When ordered NiGe$_{0.5}$Si$_{1.5}$ in P$\bar{4}$m2 is calculated with r²SCAN, the total magnetic moment per atom is 0.0 Bohr magnetons per atom. We ran r²SCAN on CuAu$_{7}$ in I4/mmm and found that its total magnetic moment per atom is 0.0 Bohr magnetons per atom. When LiSmSi in P4/nmm is calculated with r2SCAN+rVV10 (remark: 4f moments left out), the total magnetic moment per atom is 0.0 Bohr magnetons per atom. We ran r²SCAN on TaP in P6$_{3}$/mmc and found that its total magnetic moment per atom is 0.0 Bohr magnetons per atom. When YRu2Al2B in P4/mmm is calculated with r²SCAN, the total magnetic moment per atom is 0.0 Bohr magnetons per atom. When ordered Ba$_{0.5}$Ca$_{0.5}$Au$_{2}$O$_{4}$ in I$\bar{4}$ is calculated with HSE, the total magnetic moment per atom is 0.0 Bohr magnetons per atom. When SrSc$_{2}$RuGe in P4/nmm is calculated with r²SCAN, the total magnetic moment per atom is 0.0 Bohr magnetons per atom. We ran r²SCAN on HoCo2In in Pmma (remark: 4f moments left out; the magnetic order is undecided) and found that its total magnetic moment per atom is 0.0 Bohr magnetons per atom. We ran r²SCAN on Ca$_{2}$AuAs in P2$_{1}$/m and found that its total magnetic moment per atom is 0.0 Bohr magnetons per atom. We ran HSE on W$_{11}$TeO$_{36}$ in P4mm and found that its total magnetic moment per atom is 0.0 Bohr magnetons per atom. When Hf$_{6}$Ga$_{2}$Pb$_{3}$C$_{3}$ in P$\bar{3}$m1 is calculated with r²SCAN, the total magnetic moment per atom is 0.0 Bohr magnetons per atom. We ran r2SCAN+U+rVV10 on Au$_{8}$RuV$_{7}$O$_{32}$ in Cmm2 and found that its total magnetic moment per atom is 0.0 Bohr magnetons per atom. We ran r²SCAN on LiAlSi2As4 in Pc and found that its total magnetic moment per atom is 0.0 Bohr magnetons per atom. When LiWIn$_{26}$P$_{26}$ in F$\bar{4}$3m is calculated with r2SCAN+rVV10, the total magnetic moment per atom is 0.0 Bohr magnetons per atom. When La$_{5}$IrS$_{4}$ in I4/m is calculated with r²SCAN, the total magnetic moment per atom is 0.0 Bohr magnetons per atom. When Fe$_{2}$Co in P4/mmm is calculated with r²SCAN, the total magnetic moment per atom is 2.4 Bohr magnetons per atom. When Rh$_{4}$AgIn$_{5}$ in P4/m is calculated with r2SCAN+rVV10, the total magnetic moment per atom is 0.0 Bohr magnetons per atom. We ran r²SCAN on Li$_{2}$Pd$_{2}$Be in R$\bar{3}$m and found that its total magnetic moment per atom is 0.0 Bohr magnetons per atom. When TiV2BC2 in Cmcm is calculated with r²SCAN, the total magnetic moment per atom is 0.0 Bohr magnetons per atom. When NiTiF$_{8}$ in C2/m is calculated with r2SCAN+rVV10, the total magnetic moment per atom is 0.0 Bohr magnetons per atom. When CaBiSbO$_{6}$ in P312 is calculated with r2SCAN+rVV10, the total magnetic moment per atom is 0.0 Bohr magnetons per atom. We ran r2SCAN+U on La6Zn4O13 in Cm and found that its total magnetic moment per atom is 0.0 Bohr magnetons per atom. When Ag$_{3}$Ti$_{2}$S$_{6}$ in R$\bar{3}$ is calculated with r2SCAN+rVV10, the total magnetic moment per atom is 0.0 Bohr magnetons per atom. We ran r2SCAN+rVV10 on LiAlC in F$\bar{4}$3m and found that its total magnetic moment per atom is 0.0 Bohr magnetons per atom. We ran r2SCANh on Ag$_{4}$O$_{2}$N$_{2}$S in Pna2$_{1}$ and found that its total magnetic moment per atom is 0.0 Bohr magnetons per atom. We ran r²SCAN on Zr$_{3}$NbC$_{4}$ in R$\bar{3}$m and found that its total magnetic moment per atom is 0.0 Bohr magnetons per atom. When bonaccordite (Ni$_{2}$FeO$_{2}$(BO$_{3}$)) is calculated with r2SCAN+U, the total magnetic moment per atom is 0.3 Bohr magnetons per atom. When BaTi$_{2}$O$_{5}$ in Pnma is calculated with r²SCAN, the total magnetic moment per atom is 0.0 Bohr magnetons per atom. We ran r2SCAN+U on Mg$_{7}$Co$_{2}$O$_{9}$ in I4/mmm and found that its total magnetic moment per atom is 0.0 Bohr magnetons per atom. We ran r2SCAN+rVV10 on BaY2PdO5 in P4/mbm and found that its total magnetic moment per atom is 0.0 Bohr magnetons per atom. We ran r2SCAN+rVV10 on LiGaAl$_{2}$As$_{2}$Se$_{2}$ in P$\bar{4}$m2 and found that its total magnetic moment per atom is 0.0 Bohr magnetons per atom. We ran r²SCAN on Mo4PdAu in P2/m and found that its total magnetic moment per atom is 0.0 Bohr magnetons per atom.